Formula	Symmetry	Case	Theory	Remark	Result
decomposition of SiI3N(C(CH3)(NCH(CH3)2))(CH(CH3)2)* to iPr-amd* and SiI3* on the Ni/Si termination of NiSi(010) (b < a < c axis convention)	-	iPr-amd: N,N'-diisopropylacetamidinate	rev-vdW-DF2	this method missed its lab check; the surface itself rearranges; a lower path, on which other bonds change too, may exist; only an estimate, as no saddle converged; further bonds break past the saddle	transition-state energy referenced to the vapor-phase reactant -0.34 eV
an N vacancy with added H near the interface of Si3N4 on the polar faces of GaN	-	6.0 Å into the GaN from interface 2, the N face, (000-1), of GaN against Si3N4	HISS	one site in one model; a metastable level in HSE06; the same calculation in HSE06 missed its lab check	defect transition level (+1/0) above EV of GaN 2.40 eV
amorphous In-Ga-Zn oxide (In:Ga:Zn = 10:1:1)	-	In atom (neighbours O at 2.06, 2.10, 2.12, 2.15, 2.21 and 2.55 Å; nearest metal Zn at 2.92 Å; 7.58 Å from the defect) at an O vacancy holding one H (charge 0; as H on metal; the missing O was bonded to 3 In and 1 Ga; nearest metals Ga at 1.8 Å, In at 2.3 Å, In at 2.5 Å, In at 2.8 Å and In at 3.5 Å)	LAK on r²SCAN geometries	a learned potential made the glass; it may ionize in a larger cell; this form is never the stable one in HSE06	s contribution to the local spin moment in the PAW sphere 0.001 electrons; p-orbital spin population in the atom's PAW sphere 0.001 electrons; atomic d spin population ρd within the PAW radius 0.000 electrons
HfN	Fm-3m	P trapped at a vacancy of Hf	RPBE on rescaled r²SCAN geometries	not checked against measurements; the small cell strains the interstitial, raising its energy	log10 of the vacancy-to-host-atom ratio at which half of the phosphorus is trapped at 100 °C -30.5; log10 of the vacancy-to-host-atom ratio at which half of the phosphorus is trapped at 400 °C -17.2; log10 of the vacancy-to-host-atom ratio at which half of the phosphorus is trapped at 800 °C -11.0
H atom transfer from adsorbed CH3CH2CH2 to the Si-terminated Mo5Si3(110) surface, leaving CH3CH2CH*	-	-	harmonic transition-state theory on rev-vdW-DF2	this method missed its lab check on barriers; the barrier may be too low, as DFT didn't follow the whole path	lg(k_fwd/s⁻¹) at 200 °C 6.0; lg(k_fwd/s⁻¹) at 300 °C 7.2; lg(k_fwd/s⁻¹) at 400 °C 8.1; log10 of the reverse rate constant in s⁻¹ at 300 °C, per site at unit coverages 6.0
Ru	P63/mmc	Si-H pair (Si on Ru's site and interstitial H), 96-site supercell, 2.14 Å apart, sharing 4 host neighbours, H beside 5 Ru	RPBE on rescaled r²SCAN geometries	not checked against measurements	binding energy (positive for attraction) -0.219 eV
hexagonal MoSi2	P6_222, no. 180	C40 structure, in shear on (11-21) along [1-100], other stresses relaxed	PBEsol	not checked against measurements; treated as a metal, though r2SCAN gives it a small gap	critical engineering shear strain at the stress peak 21 %
amorphous silicon oxycarbide with 9% C and no H (modelled as Si42C10O64)	-	reaction Si-C + HCl → Si-Cl + H-C of one molecule with one Si-C bond, at one 1.97 Å bond picked for a low transition state, with the attacked Si bonded to 2 O and 2 C, and the leaving C to 4 Si at angles of 84°, 104° and 129° to the bond, at the transition state	r²SCAN+rVV10	the glass is a bond-switching model	QTAIM charge of the attacked Si center 2.98 e; atoms-in-molecules (AIM) net charge of the leaving carbon -2.37 e; partial charge (Bader) on the molecule's Cl -0.61 e; QTAIM charge of the transferred H atom 0.24 e
gas-phase dissociative ionization e⁻ + SeH(NEt2) → Se(NEt2)⁺ + H + 2 e⁻	-	-	r²SCAN-D4//ωB97X-D3(BJ)	not checked against measurements	thermochemical threshold at 0 K 10.07 eV
A-type La2O3	-	substitutional hafnium on the lanthanum site paired with an oxygen self-interstitial (Hf_La–O_i), charge 0, spin 1/2, about Cs symmetry, nucleus: La with 7 O at 2.28 to 2.78 Å, 5.49 Å from the atom with the most spin	PBEsol on HSE06 geometries	this charge is never the stable one; the isotropic part lacks core polarization	¹³⁹La Fermi contact hyperfine coupling 7.83 MHz; anisotropic ¹³⁹La hyperfine coupling constant b (A∥ = a + 2b) 1.25 MHz
cubic Y2O3	Ia-3	Co on Y's site, charge +2, spin 3, on the Y site with 6 O at a mean 2.28 Å, about C1 symmetry, nucleus: O with 1 Co at 1.85 Å and 3 Y at 2.47 to 2.59 Å, 1.85 Å from the atom with the most spin	DD-PBE0 on HSE06 geometries	a lower, rearranged state exists	isotropic ¹⁷O hyperfine constant A_iso -12.5 MHz; electron–nuclear dipolar coupling constant T for ¹⁷O (A∥ = A_iso + 2T) -2.19 MHz; ¹⁷O CQ -3.34 MHz; integrated spin magnetization in the atom's Voronoi volume 0.419 electrons
amorphous ternary oxide containing gallium and zinc in a mole ratio of 1 to 5	-	O atom (bonded to 4 Zn; 3.10 Å from the defect) at an O vacancy (charge +2; the missing O was bonded to 4 Zn; nearest metals Zn at 2.3 Å, Zn at 2.4 Å, Zn at 2.6 Å, Zn at 3.3 Å and Zn at 3.4 Å)	r²SCAN	not checked against measurements; a learned potential made the glass; without the cell's charged background, about 0.2 eV higher per unit of positive charge; with the core hole its sign may differ	ΔEB(O 1s, initial state) with respect to the pristine-film O average 0.21 eV; O 1s BE shift (initial state only, same atom, defective minus pristine) 0.48 eV